Simulation summary

crystal  symmetry  case  measured  functional  remark  CBM effective mass [mₑ]
ZrPtP2Cl2  #6  -  -  LAK  doubtful: the k-points may have missed a band edge, or a crossing of bands  0.30
TiSi2O6  C222  -2.4% biaxial strain in the (100) plane  -  DFT (LDA)  -  2.67
TlGeI3  R3m  +1.6% uniaxial strain along [0001]  -  DFT-PBEsol  -  0.17
Ti5SiN8  #216  +2% (001) biaxial strain, out-of-plane dimension fixed  -  DFT-PBEsol  -  0.25
ordered Zn0.5Cd0.5SiO3  #8  -  -  PBE+D3  -  0.30
CuPt-type In0.5Ga0.5P  -  +0.5% [0001] uniaxial strain  In0.5Ga0.5P (partially ordered, R3m): electron mass 0.08 m_e (film, from linear shift of interface free-electron to acceptor line in GaAs/In0.5Ga0.5P heterostructure, magneto-photoluminescence)  GLLB-SC  -  0.11
BaSr2Ti3O9  #164  (0001)-plane biaxial strain: -0.5%  -  mBJ  -  0.77
BaPbHf2O6  #123  (110)-plane biaxial strain: +2.25%  -  DFT-PBEsol  doubtful  0.45